When a vanadium substitutional on Mo (site 4 of 4) in Mo4S5Te3 [P3m1, #156] (substituted fraction x = 1/16) is calculated with r²SCAN+D3(BJ) (remark: doubtful: the moment doesn't fit the electron count, so bands are partly filled on this k-mesh), the net spin moment of the cell is 0.732 μB and the largest spin moment on one atom is 0.824 μB.
When a N substitutional on O (NO) (1-fold site) in CuO6Pb2Te [I4/m, #87] (substituted fraction x = 1/30) is calculated with DFT-r2SCAN, the net spin moment of the cell is 6 μB and the largest spin moment on one atom is 0.692 μB.
When a neutral N vacancy (site 1 of 2) in β-Si3N4 [P63/m] (28-atom cell) is calculated with DFT-PBE (remark: doubtful), the net spin moment of the cell is 0.499 μB and the largest spin moment on one atom is 0.067 μB.
When P substituting for Te (next to 3 W) in WMoTe4 [P-6m2] (1 in 16) is calculated with r²SCAN+rVV10 (remark: doubtful: the moment doesn't fit the electron count, so bands are partly filled on this k-mesh), the net spin moment of the cell is 0.778 μB and the largest spin moment on one atom is 0.149 μB.